ωB97X-D3(BJ) gives gaseous GeH3(vinyl)⁺ (doublet, cation of: vinylgermane) a widest angle at germanium between two Ge–H bonds of 116 degrees.